interstitial oxygen in amorphous indium gallium zinc oxide (In:Ga:Zn = 10:1:1), at a site where it rests at charge 0 as a peroxide ion, with O bonded to In at 2.28 Å, In at 2.28 Å, and O bonded to Ga at 1.92 Å, In at 2.23 Å, In at 2.60 Å, Fermi level at the conduction band minimum, against ½O2 / HSE06 (relaxed in HSE06) (remark: a learned potential made the glass; not checked against measurements, and a related check on crystals missed; one site in one model) / charged-state formation energy (q = 0) 0.99 eV
quartz (silica) (P3₂21), C-Ge pair (C_O–Ge_Si), charge -1, spin 1/2, about C1 symmetry, nucleus: C with 1 Si at 1.76 Å and 1 Ge at 1.82 Å, part of the defect and with the most spin / HSE06 hybrid DFT / isotropic HFCC for ¹³C 57.4 MHz / b(¹³C) (where A∥ = a + 2b) 66.0 MHz / net spin within the atom's Voronoi cell 0.818 electrons / integrated s spin density inside the atomic PAW sphere 0.021 electrons / site-projected net spin of p character (PAW sphere) 0.366 electrons
RuO₄/NH-terminated TiN(111), NH filling the next N layer, intact molecule, surface coverage 1.08 nm^-2 / vdW-DF2 (remark: not checked against measurements; an idealized termination; a bond of the surface opens) / energy of adsorption, negative when adsorption is favorable -3.02 eV
In in place of one Ni atom in the top plane of the ferromagnetic Ni(111) surface / r2SCAN+rVV10 on rescaled rev-vdW-DF2 geometries (remark: the same calculation in rev-vdW-DF2 missed its lab check on pure metals) / incorporation energy of In in place of Ni (In supplied by gaseous InH₃ minus 3/2 H₂, removed atom added to the ferromagnetic Ni crystal) -3.21 eV / ΔE_seg (this site minus the equivalent site at 4.0 Å depth) -1.63 eV
rock-salt YSb (Fm-3m), r2SCAN structure / r2SCAN + SOC (remark: without dispersion, so weakly bound layers or chains may lie too far apart) / mean Fermi velocity v_F 7.05 ×10⁵ m/s
amorphous In-Ga-Zn-O (In:Ga:Zn = 1:1:4), Zn atom (bonded to 5 O at 2.00 to 2.24 Å), non-defective cell, melt-quench realization 1 / r2SCAN meta-GGA (remark: such values missed their lab check; a learned potential made the glass) / zinc-67 quadrupolar coupling C_Q 13.5 MHz / η (EFG) 0.28
transfer of one N(CH₃)₂ ligand from adsorbed Al(N(CH₃)₂)Cl₂ to the Al-terminated γ-TiAl(110) surface to leave adsorbed AlCl₂ / RPBE//rev-vdW-DF2 / activation barrier relative to the adsorbed reactant 0.88 eV / transition-state energy referenced to the vapor-phase reactant -0.46 eV
orthorhombic ZrO₂ (space group Pbca, antipolar), σ = 0 / DFT-LDA / pseudocubic lattice parameter, shortest axis 4.986 angstrom / pseudocubic lattice parameter b_pc, with a_pc ≤ b_pc ≤ c_pc 5.031 angstrom / longest pseudocubic lattice constant 5.211 angstrom
antipolar orthorhombic (Pbca) Hf0.5Zr0.5O2 with Sc on 6.25% of the cation sites and compensating vacancies on 1.56% of the O sites, clamped to the polar phase's (111) plane at +3% biaxial strain, in its own lowest orientation, one quasi-random Hf15Zr15Sc2O63 cell / HSE06 on r2SCAN+rVV10 geometries (remark: not checked against measurements) / energy difference from the polar Pca2_1 film, E − E_film(Pca2_1) 7.7 meV per formula unit
gaseous bis(1-dimethylamino-2-methyl-2-propoxo)tin (Sn(dmamp)2), C atom (bonded to 3 H and N; one of 4 alike), molecule in isolation / RPBE ΔSCF on r2SCAN+rVV10 geometries / C 1s BE (vs. E_vac, one-point calibration to experiment) 290.86 eV / C 1s chemical shift referenced to the carbon atom bonded to 4 H in the free CH₄ molecule 0.02 eV
scandium trialuminide (Pm-3m), vacant Sc site (Va_Sc) / PBEsol + dilute-defect thermodynamics (remark: not checked against measurements) / effective energy of formation of the defect at low temperature, stoichiometric crystal 1.27 eV
WCl₅(g) + 9/2 SiH₃CH₃(g) → WSi₂(s) + 5/2 SiCl₂(g) + 27/4 H₂(g) + 9/2 CH₃(g) / RPBE//rev-vdW-DF2 (remark: this method missed its lab check, putting depositions too far uphill) / electronic energy of reaction 8.62 eV / Gibbs free energy change at 200 °C for gaseous reactants and products each at 1 bar 2.75 eV / Gibbs free energy change at 300 °C for gaseous reactants and products each at 1 bar 1.70 eV / Gibbs free energy change at 400 °C for gaseous reactants and products each at 1 bar 0.64 eV
gas-phase reaction ZrF4(thf) → ZrF4 + THF, thf: tetrahydrofuran / a collision-limit estimate on ωB97M(2)//PBE0-D3(BJ) (remark: not checked against measurements) / upper-limit estimate of log10(k_∞ / s⁻¹) at T = 200 °C 6.8 / upper-limit estimate of log10(k_∞ / s⁻¹) at T = 300 °C 8.7 / upper-limit estimate of log10(k_∞ / s⁻¹) at T = 400 °C 10.0
paratellurite (tellurium dioxide), N at an interstitial site (Nᵢ) / r2SCAN with HSE06 band edges (remark: a lower state may be missing) / zero-phonon transition energy for electron capture by the q = +3 defect 2.34 eV / E_rel (e⁻ capture at q = +3) 1.24 eV / average phonon energy for electron capture in charge state +3 92 meV / configuration-coordinate crossing-point barrier for electron capture by the +3 charge state 0.24 eV / free-to-bound emission linewidth at 300 K (electron capture in charge state +3) 0.82 eV
gas-phase reaction Nb(iPr)F4 → NbF4 + iPr / ωB97M(2)//PBE0-D3(BJ) (remark: not checked against measurements) / bond-breaking enthalpy at 298 K 214.1 kJ/mol
a-InGaZnO₄ at a low density of 4.75 g/cm³, In atom (bonded to 5 O; 2.55 Å from the defect) at interstitial H (charge -1; as a hydroxyl; nearest metals Ga at 2.3 Å, In at 2.6 Å, Zn at 3.0 Å, Ga at 3.1 Å and In at 3.1 Å) / r2SCAN meta-GGA (remark: such values missed their lab check, which had only other elements; a learned potential made the glass; metals trap two of the electrons, and in HSE06 such forms are almost never as stable as charge +1) / ¹¹⁵In quadrupolar coupling constant C_Q -212 MHz / η (EFG) 0.48
YNiP (P6₃/mmc), r2SCAN-relaxed structure / LAK / ballistic conductance per unit area across the (0001) plane 0.388 ×10¹⁵ S/m² / ballistic conductance per unit area across the (10-10) plane 0.489 ×10¹⁵ S/m² / ballistic conductance per unit area across the (11-20) plane 0.486 ×10¹⁵ S/m² / ballistic conductance per unit area across the (10-11) plane 0.486 ×10¹⁵ S/m²
adsorbate-free monoclinic HfO₂(-111), band of the antisymmetric C-H stretch of CH3 bonded to N (the lower in wavenumber of 2 such; one mode per cell) at the reacting site after the step SiMe3(NMe2) → SiMe3* + NMe2*, cell covering 1.3 square nanometres / DFT (PBEsol) (remark: the product may have lower forms) / avg. bond length (stretching bonds) 1.110 angstrom
gaseous phosphoryl chloride (POCl3), Cl atom (bonded to P; one of 3 alike), molecule in isolation / r2SCAN ΔSCF on r2SCAN+rVV10 geometries / Cl 2p3/2 BE (vs. E_vac, one-point calibration to experiment) 207.22 eV / Cl 2p3/2 binding energy shift relative to Cl bonded to H in gas-phase HCl -0.17 eV / initial-state component of the Cl 2p3/2 binding energy shift with respect to Cl bound to H in gaseous HCl 1.04 eV / final-state term of ΔBE(Cl 2p3/2) vs. gas-phase HCl (reference Cl bonded to H) -1.21 eV
asymmetric 48.2° grain boundary (5 -7 1)/(-1 -1 1) (Σ15) in CsCl-type RuAl / PBEsol + Landauer transport (remark: the same calculation in r2SCAN missed its lab check on pure metals' clean boundaries; a form of nearly equal energy has another resistance) / specific resistance 1.35 fΩ m² / electron reflection coefficient R (mean), (5 -7 1) side incidence 64.7 % / electron reflection coefficient R (mean), (-1 -1 1) side incidence 65.5 % / Landauer G/A 0.4807 ×10¹⁵ S/m²
bare Si0.5Ge0.5(100), with buckled dimers (p(2×2)), etch step Cl2(g) → Cl (on 1 Ge) + Cl (on 1 Si) (Cl2 breaking its Cl-Cl bond), computational cell spanning 1.22 nm² in the surface plane / r2SCAN+rVV10 (remark: one random arrangement of the alloy) / change in surface-normal dipole per cell with products adsorbed vs. the pre-reaction surface (outward positive) -0.30 e Å
a free-standing (110) film of 8 cation layers cut from monoclinic (P21/c) Hf0.5Zr0.5O2, Hf and Zr in alternate planes, with 1 × (O replaced by 2 F) on each face per 38 Å² cell / r2SCAN+rVV10 (remark: not checked against measurements) / avg. cation Bader charge, cation layer no. 7 from higher-vacuum-level surface 2.68 e / avg. cation Bader charge, cation layer no. 8 from higher-vacuum-level surface 2.66 e
gallium nitride (P6₃mc), ordered alloy with Be substituting for 1 of 8 Ga atoms, wurtzite-type, uncharged Ga₇BeN₈ cell in space group P3m1, [0001] tensile loading with all other stresses relaxed to zero / DFT (PBEsol) / true tensile stress σ at ε = 10.3% 27.7 GPa / true tensile stress σ at ε = 10.6% 27.3 GPa / true tensile stress σ at ε = 10.9% 26.6 GPa / true tensile stress σ at ε = 11.2% 24.4 GPa / true tensile stress σ at ε = 12.5% 25.6 GPa
O interstitial in an O-enriched TaN(001)/a-Al₂O₃/TaN(001) stack (+4.8 O/nm²), interface 2, 2.0 Å from the electrode's surface plane, 8.0×10¹³ /cm² / HSE06 hybrid DFT (remark: one site in one model; the defect moves or rebonds away from this site) / number of electrons the electrode gains from the defect, from Bader analysis -0.80 / Q_Bader(O) -1.20 e